Q: What does r²SCAN give for an In atom (bonded to 5 O; 2.64 Å from the defect) at an O vacancy holding one H (charge +1; as H on metal; the missing O was bonded to 2 In and 2 Zn; nearest metals Zn at 1.8 Å, Zn at 1.8 Å, In at 2.6 Å, In at 2.7 Å and Ga at 2.8 Å) in amorphous InGaZnO$_{4}$ cooled from the melt at 270 K/ps (remark: not checked against measurements; a learned potential made the glass; without the cell's charged background, about 0.2 eV higher per unit of positive charge; with the core hole its sign may differ)?
A: The In 1s binding energy shift in the initial-state approximation, relative to the In mean in the pristine film is 0.43 eV and the change in the atom's initial-state In 1s binding energy on introducing the defect is 0.49 eV.